formula, space group, experiment, theory, bulk modulus B [GPa]
ordered In0.5Al0.5As0.5Sb0.5, "P3m1, No. 156", -, GGA-PBEsol, 54
SrPbTi2O6, Pmm2, -, GGA-PBEsol, 122
ordered Ba0.5Sr0.5HfO3, "Cmmm, No. 65", -, MACE-MPA-0 (machine-learned potential), 154
Zn2Al5, C2/m, -, MACE-MPA-0 (machine-learned potential), 75
rock-salt scandium monosulphide, -, -, PET-OMat-S (machine-learned potential), 97
delta-tantalum mononitride, -, TaN (phase not stated): bulk modulus 288 GPa, GGA-PBEsol, 359
Bi1 Sb3 Se6, "Cm, No. 8", -, MACE-MPA-0+D3(BJ) (machine-learned potential), 36
LiCoSc2, Fm-3m, -, WC, 81